{"formula": "BaZn2AlGe", "sg": "I4mm", "case": "(100) surface, 11.1 Å film", "xc": "HISS+SOC", "vacuum work function [eV]": 3.4}
{"formula": "TiNiCu₂", "sg": "P2₁/m, No. 11", "case": "(010) surface plane, film thickness 3.8 Å", "xc": "LDA", "vacuum work function [eV]": 4.5}
{"formula": "Ca₂MgRh₂", "sg": "P4/mbm, No. 127", "case": "(100) surface plane, film thickness 10.4 Å", "xc": "r²SCAN", "vacuum work function [eV]": 3.0}
{"formula": "ScZr₅Zn₄", "sg": "P4/mmm, No. 123", "case": "(110) surface plane, film thickness 6.9 Å", "xc": "HSE", "vacuum work function [eV]": 3.8}
{"formula": "Hf₂ZnSi", "case": "thin film exposing the (010) face, ca. 9 Å thick, in the ordered crystal's own setting", "xc": "HSE", "vacuum work function [eV]": 4.0}
{"formula": "NiCu₂Al₂", "sg": "Cm, No. 8", "case": "(010) surface plane, film thickness 3.5 Å", "xc": "vdW-DF3-opt2", "vacuum work function [eV]": 4.4}
{"formula": "ZrTaSnSe₆", "sg": "Cm, No. 8", "case": "ultrathin sheet, layer count 1", "xc": "r²SCAN", "remark": "doubtful", "vacuum work function [eV]": 5.4}
{"formula": "La2C2O", "case": "(010) film, about 9 Å thick (on the ordered crystal's own axes), with Si for the outermost C", "xc": "BLYP", "vacuum work function [eV]": 2.7}